Formula	Space group	Case	Functional	Remark	Result
monoclinic HfO2	-	vacancy on the O sublattice paired with a Si-for-Hf substitution (VO–SiHf), lowest formation energy configuration for each q	HSE06 hybrid DFT	the supercell may bias an open shell's anisotropy; not checked against measurements	lowest principal value of the defect elastic dipole, q = -1, Fermi energy at the valence-band maximum (expansion positive) -2.2 eV; middle eigenvalue of the elastic dipole tensor, charge state -1, E_F at the valence band maximum (positive for lattice expansion) 2.3 eV; largest principal value of the elastic dipole tensor in charge state -1 with the Fermi level at the VBM (positive for lattice expansion) 8.6 eV
β-Si3N4	No. 176	C-for-Si substitution paired with a B-for-Si substitution (CSi–BSi), lowest formation energy configuration for each q	HSE06 hybrid DFT	the pair may not be bound; not checked against measurements	lowest principal value of the defect elastic dipole, q = -1, Fermi energy at the valence-band maximum (expansion positive) -30.4 eV; middle eigenvalue of the elastic dipole tensor, charge state -1, E_F at the valence band maximum (positive for lattice expansion) -29.2 eV; largest principal value of the elastic dipole tensor in charge state -1 with the Fermi level at the VBM (positive for lattice expansion) -28.2 eV
alpha-Al2O3	No. 167	Na-for-Al substitution (NaAl), lowest formation energy configuration for each q	DD-r²SCAN	the supercell may bias an open shell's anisotropy; not checked against measurements	lowest eigenvalue of the elastic dipole tensor in charge state 0 (positive for lattice expansion) 13.5 eV; middle principal value of the elastic dipole tensor P_ij at q = 0 (positive = expands the crystal) 16.7 eV; elastic dipole tensor, max. principal value (q = 0, > 0 for expansion) 17.7 eV
wurtzite AlN	P63mc	Si on Al's site next to a vacancy of Al, in the lowest form on its migration path	HSE06 hybrid DFT	a rival form or path lies close; not checked against measurements	lowest principal value of the defect elastic dipole, q = -2, Fermi energy at the valence-band maximum (expansion positive) -11.4 eV; middle eigenvalue of the elastic dipole tensor, charge state -2, E_F at the valence band maximum (positive for lattice expansion) 11.2 eV; largest principal value of the elastic dipole tensor in charge state -2 with the Fermi level at the VBM (positive for lattice expansion) 11.3 eV
zinc blende SiGe	No. 216	silicon–germanium divacancy (VSi–VGe), alloy with ordered site occupancies, energetically preferred defect structure taken separately for each charge	HSEsol	the spin is unsure; not checked against measurements	lowest principal value of the defect elastic dipole, q = -3, Fermi energy at the valence-band maximum (expansion positive) -29.3 eV; middle eigenvalue of the elastic dipole tensor, charge state -3, E_F at the valence band maximum (positive for lattice expansion) -17.9 eV; largest principal value of the elastic dipole tensor in charge state -3 with the Fermi level at the VBM (positive for lattice expansion) -14.9 eV
3C-SiC	F-43m	interstitial N, in its lowest form at each charge	HSE06 hybrid DFT	not checked against measurements	lowest eigenvalue of the elastic dipole tensor in charge state 0 (positive for lattice expansion) 8.9 eV; middle principal value of the elastic dipole tensor P_ij at q = 0 (positive = expands the crystal) 12.3 eV; elastic dipole tensor, max. principal value (q = 0, > 0 for expansion) 28.1 eV
monoclinic hafnium zirconium oxide HfZrO4	No. 7	Ge in an interstitial position (Ge_{i}), chemically ordered alloy, most stable configuration on the diffusion path	DFT (PBEsol)	a rival form or path lies close; not checked against measurements	lowest principal value of the defect elastic dipole, q = +4, Fermi energy at the valence-band maximum (expansion positive) 14.6 eV; middle eigenvalue of the elastic dipole tensor, charge state +4, E_F at the valence band maximum (positive for lattice expansion) 21.3 eV; largest principal value of the elastic dipole tensor in charge state +4 with the Fermi level at the VBM (positive for lattice expansion) 43.5 eV
gallium nitride GaN	-	F in an interstitial position paired with a B-for-Ga substitution (F_{i}–B_{Ga}), lowest formation energy configuration for each q	DD-r²SCAN	not checked against measurements	lowest principal value of the defect elastic dipole, q = -1, Fermi energy at the valence-band maximum (expansion positive) -7.7 eV; middle eigenvalue of the elastic dipole tensor, charge state -1, E_F at the valence band maximum (positive for lattice expansion) -7.7 eV; largest principal value of the elastic dipole tensor in charge state -1 with the Fermi level at the VBM (positive for lattice expansion) 24.1 eV
c-In2O3	-	Be in an interstitial position (Be_{i}), ground-state configuration along the migration path	DFT (PBEsol)	a rival form or path lies close; not checked against measurements	lowest principal value of the defect elastic dipole, q = +2, Fermi energy at the valence-band maximum (expansion positive) 10.3 eV; middle eigenvalue of the elastic dipole tensor, charge state +2, E_F at the valence band maximum (positive for lattice expansion) 10.8 eV; largest principal value of the elastic dipole tensor in charge state +2 with the Fermi level at the VBM (positive for lattice expansion) 14.4 eV
Ge	-	substitutional O (OGe), lowest formation energy configuration for each q	DD-r²SCAN	-	lowest principal value of the defect elastic dipole, q = -2, Fermi energy at the valence-band maximum (expansion positive) -13.9 eV; middle eigenvalue of the elastic dipole tensor, charge state -2, E_F at the valence band maximum (positive for lattice expansion) 0.9 eV; largest principal value of the elastic dipole tensor in charge state -2 with the Fermi level at the VBM (positive for lattice expansion) 2.3 eV
Si	-	substitutional O (OSi), lowest formation energy configuration for each q	r2SCAN meta-GGA	-	lowest principal value of the defect elastic dipole, q = -1, Fermi energy at the valence-band maximum (expansion positive) -16.3 eV; middle eigenvalue of the elastic dipole tensor, charge state -1, E_F at the valence band maximum (positive for lattice expansion) -5.3 eV; largest principal value of the elastic dipole tensor in charge state -1 with the Fermi level at the VBM (positive for lattice expansion) 1.3 eV
monoclinic ZrO2	-	Ta-for-Zr substitution (TaZr), lowest formation energy configuration for each q	HSE06 hybrid DFT	the supercell may bias an open shell's anisotropy; not checked against measurements	lowest eigenvalue of the elastic dipole tensor in charge state 0 (positive for lattice expansion) -6.1 eV; middle principal value of the elastic dipole tensor P_ij at q = 0 (positive = expands the crystal) -3.0 eV; elastic dipole tensor, max. principal value (q = 0, > 0 for expansion) -1.0 eV
zinc oxide ZnO	-	zinc–oxygen divacancy (VZn–VO), lowest formation energy configuration for each q	DD-r²SCAN	not checked against measurements	lowest principal value of the defect elastic dipole, q = +2, Fermi energy at the valence-band maximum (expansion positive) 12.3 eV; middle eigenvalue of the elastic dipole tensor, charge state +2, E_F at the valence band maximum (positive for lattice expansion) 16.3 eV; largest principal value of the elastic dipole tensor in charge state +2 with the Fermi level at the VBM (positive for lattice expansion) 17.2 eV
monoclinic Ga2O3	-	Ar in an interstitial position (Ar_{i}), ground-state configuration along the migration path	DFT (PBEsol)	not checked against measurements	lowest eigenvalue of the elastic dipole tensor in charge state 0 (positive for lattice expansion) 12.7 eV; middle principal value of the elastic dipole tensor P_ij at q = 0 (positive = expands the crystal) 19.5 eV; elastic dipole tensor, max. principal value (q = 0, > 0 for expansion) 23.4 eV
low quartz (SiO2)	-	F in an interstitial position paired with a C-for-O substitution (F_{i}–C_{O}), lowest formation energy configuration for each q	DD-r²SCAN	the supercell may bias an open shell's anisotropy; not checked against measurements	lowest eigenvalue of the elastic dipole tensor in charge state 0 (positive for lattice expansion) 0.5 eV; middle principal value of the elastic dipole tensor P_ij at q = 0 (positive = expands the crystal) 3.7 eV; elastic dipole tensor, max. principal value (q = 0, > 0 for expansion) 8.1 eV
C54 TiSi2	No. 70	vacancy on the Si sublattice paired with a B-for-Si substitution (VSi–BSi), ground-state configuration along the migration path	RPBE	a rival form or path lies close; not checked against measurements	algebraically smallest eigenvalue of P_ij, the elastic dipole tensor (positive if the crystal expands) -7.1 eV; middle principal value of the elastic dipole tensor P_ij (positive = expands the crystal) -6.9 eV; maximum eigenvalue of the elastic dipole tensor P_ij (positive = expansive) -0.6 eV
monoclinic indium gallium zinc oxide InGaZnO4	No. 10	Rh-for-Ga substitution (RhGa), cation-ordered supercell, global-minimum configuration found per charge state	r2SCAN meta-GGA	not checked against measurements	lowest principal value of the defect elastic dipole, q = +2, Fermi energy at the valence-band maximum (expansion positive) 5.1 eV; middle eigenvalue of the elastic dipole tensor, charge state +2, E_F at the valence band maximum (positive for lattice expansion) 7.9 eV; largest principal value of the elastic dipole tensor in charge state +2 with the Fermi level at the VBM (positive for lattice expansion) 12.8 eV